First-principles data

Formula	Symmetry	Theory	me* [m0]
Al4In3LuO12	R3, #146	mBJ	0.40